r2SCAN meta-GGA run on Pb4SnSeTe4 (C2/m, no. 12) finished: mean distance from Pb to its 6 nearest neighbours = 3.225 Å, mean distance from Sn to its 6 nearest neighbours = 3.182 Å